First-principles data

DSH run on Lu₃Y₂GaN₆ in P-6m2, #187, using the Sc₃Y₂GaN₆ cell parameters finished: calculated bandgap = 2.56 eV
PET-OMat-S (machine-learned potential) run on TaRu₅ in Cmmm, #65 finished: volume = 14.5 Å³/atom
HSEsol run on CaReF₆ in R-3, #148 finished: wavenumber of the lowest-lying optical phonon at the Brillouin zone centre (negative if imaginary) = 35.59 cm⁻¹
rVV10 run on BeInAlTeSe3 in P1 (remark: doubtful: it includes the strain energy of another functional's geometry) finished: energy of mixing ΔE_mix (reference states: BeInAlSe₄ and BeInAlTe₄, both in space group I-4) = 10.87 meV/atom
DFT-HSE06 run on CdInAsS in R3m, #160, -0.75% uniaxial deformation along [0001] finished: calculated minimum direct band gap = 0.922 eV, elastic strain energy = 0.465 meV/atom, σ_uniaxial (tensile > 0) = -0.638 GPa
rev-vdW-DF2 run on PbSb2O6-type calcium metaantimonate finished: electron effective mass m* = 0.39 m_0
CHGNet 0.3.0 (machine-learned potential) run on CrB-type ScSi in Cmcm, -2% uniaxial strain along [010] finished: volume = 18.2 Å³/atom
HSE12 run on LiCu₂SbS₄ in I-42m, #121 finished: calculated bandgap = 1.97 eV
DFT-HSE06 run on copper metaborate in C2/c, #15 (remark: not the ground state; without LO-TO splitting) finished: highest optical phonon frequency at Γ = 1163 cm⁻¹
DFT-PBEsol run on lithium nitride in Pm-3m, #221, +1.5% uniaxial deformation along [001] finished: wavenumber of the lowest-lying optical phonon at the Brillouin zone centre (negative if imaginary) = 253.4 cm⁻¹, average lattice thermal conductivity at 300 K = 18.32 W/m·K, lattice thermal conductivity perpendicular to the c axis at 300 K = 18.54 W/m·K, c-axis phonon thermal conductivity κ_ph at T = 300 K = 17.90 W/m·K, mean κ_lat of the monoisotopic crystal at T = 300 K = 19.18 W/m·K
DFT-r2SCAN run on Y2LaInO in P4/mmm finished: volume = 23.4 Å³/atom
DD-r2SCANH run on In2Hf2O7 in C2/m finished: calculated minimum direct band gap = 5.544 eV